Computed values

formula, symmetry, case, functional, remark, result
La2Rh4NiPdB2, I4/mmm, -, GGA-PBEsol, -, formation energy -0.7 eV/atom
orthorhombic BiCdSrK2Sb, I212121, at the lattice parameters of K2CaCdBiSb, r²SCAN, without LO-TO splitting, highest zone-center phonon 170 cm-1
monoclinic Mg2SrBa3S6, Cm, -, GGA-PBEsol, -, volume 26 Å³/atom
Cd4Zn3S6Se, R3m, at 4 GPa, HSE, -, calculated band gap 1.8 eV